Within r2SCAN meta-GGA, Sr₂CaPd₂ in P4/mbm, tetragonal is found to have a d_NN(Pd–Pd) of 2.84 Å, a nearest-neighbour Ca–Pd distance of 3.17 Å and a nearest-neighbour Sr–Pd distance of 3.23 Å.
Within r2SCAN+rVV10, Cs₂Ho₂HfS₆ in C2/m, monoclinic is found to have a nearest-neighbour Hf–S distance of 2.57 Å, a nearest-neighbour Ho–S distance of 2.71 Å and a nearest-neighbour Cs–S distance of 3.43 Å.
Within r2SCAN meta-GGA, Sr₂PtCuGa₄ in Amm2, orthorhombic is found to have a nearest-neighbour Cu–Ga distance of 2.49 Å, a nearest-neighbour Pt–Ga distance of 2.57 Å, a nearest-neighbour Sr–Pt distance of 3.14 Å and a nearest-neighbour Sr–Cu distance of 3.15 Å.
C10H12I4N2Pb in P21/c was studied in r2SCAN+rVV10, where its nearest-neighbour N–H distance equals 1.03 Å, its nearest-neighbour H–C distance equals 1.08 Å, its d_NN(C–C) equals 1.37 Å, its nearest-neighbour H–I distance equals 2.44 Å and its nearest-neighbour Pb–I distance equals 3.19 Å.
Rb3LiPb2F9 in P-3m1 was studied in r2SCAN meta-GGA, where its nearest-neighbour Li–F distance equals 2.10 Å, its nearest-neighbour Pb–F distance equals 2.26 Å and its nearest-neighbour Rb–F distance equals 3.03 Å.
Within r2SCAN meta-GGA, nickel(II) sulfide in P6₃/m, hexagonal is found to have a nearest-neighbour Ni–S distance of 2.13 Å.
SrPbCdO4 in P2/m was studied in r2SCAN meta-GGA, where its nearest-neighbour Pb–O distance equals 2.11 Å, its nearest-neighbour Cd–O distance equals 2.32 Å and its nearest-neighbour Sr–O distance equals 2.45 Å.
Within r2SCAN meta-GGA, Cs₃InGa₈ in I4̄m2, tetragonal is found to have a d_NN(Ga–Ga) of 2.44 Å, a nearest-neighbour In–Ga distance of 2.73 Å, a nearest-neighbour Cs–Ga distance of 3.76 Å and a d_NN(Cs–Cs) of 3.78 Å.
Am3Si6N11 in P4bm was studied in r2SCAN meta-GGA, where its nearest-neighbour Si–N distance equals 1.68 Å and its nearest-neighbour Am–N distance equals 2.41 Å.
tritin tetroxide in Pbam, orthorhombic was studied in r2SCAN meta-GGA, where its nearest-neighbour Sn–O distance equals 2.06 Å.
Within r2SCAN+rVV10, Tl₂AsOF₅ in I4mm, tetragonal is found to have a nearest-neighbour As–O distance of 1.67 Å, a nearest-neighbour As–F distance of 1.79 Å and a nearest-neighbour Tl–O distance of 2.90 Å.
CaZr₄Ir₅ in P4/mmm, tetragonal was studied in r2SCAN meta-GGA, where its nearest-neighbour Zr–Ir distance equals 2.72 Å and its nearest-neighbour Ca–Ir distance equals 3.15 Å.
ordered W₁.₅Mo₁.₅B₂ in Amm2, orthorhombic was studied in r2SCAN meta-GGA, where its d_NN(B–B) equals 1.95 Å, its nearest-neighbour Mo–B distance equals 2.36 Å and its nearest-neighbour W–B distance equals 2.36 Å.
NiV₂S₅ in Cmcm, orthorhombic was studied in r2SCAN+rVV10, where its nearest-neighbour Ni–S distance equals 2.15 Å and its nearest-neighbour V–S distance equals 2.32 Å.
CaLa₂MgN in P4/mmm, tetragonal was studied in r2SCAN+rVV10, where its nearest-neighbour Ca–N distance equals 2.51 Å, its nearest-neighbour La–N distance equals 2.58 Å and its nearest-neighbour La–Mg distance equals 3.60 Å.
Within r2SCAN meta-GGA, Cs₄IrO₅ in I4, tetragonal is found to have a nearest-neighbour Ir–O distance of 1.85 Å and a nearest-neighbour Cs–O distance of 2.90 Å.